We ran r2SCAN on orthorhombic tantalum tin boride (Ta4SnB4) in Immm and found that its shear modulus is 108 GPa and its Young's modulus is 274 GPa.